r2SCAN+rVV10 with HSE06 band edges gives In on the Sb site in Ba2InSbSe5 in #36 (remark: further charges may be stable; By its imaginary polar vibration the perfect crystal would distort at 0 K, and these numbers are for the undistorted form) a spectral width of the emission at T = 300 K (h⁺ capture, initial q = -2) of 0.42 eV.